Compound  Symmetry  Case  Theory  Result  experimental value
Cu3Gd3Sb4  I-43d, No. 220  -  PBE+U  unit cell dimension a 9.671 Å  -
MoSeTe  -  2D form  DFT-PBE  unit cell dimension a 3.376 Å; unit cell dimension b 6.067 Å; mean NN distance 2.646 Å; height difference Δz between the highest and lowest atoms 4.199 Å  -
HfSSe  Pm  -  PBE+D3(BJ)  unit cell dimension a 6.325 Å; unit cell dimension b 3.659 Å; c-axis lattice parameter 11.88 Å; crystal density 6.992 g/cm^3; mean NN distance 2.576 Å; lattice parameter β (conventional cell) 90.15 degrees  -
HfTiO4  I-4m2  -  DFT-PBEsol  unit cell dimension a 3.878 Å; c-axis lattice parameter 10.03 Å; crystal density 6.396 g/cm^3; mean NN distance 1.978 Å; smallest first-neighbour distance of oxygen 1.968 Å; longest O bond length in the first coordination shell 2.133 Å  HfTiO4 (Pbcn): density 7.21 g/cm³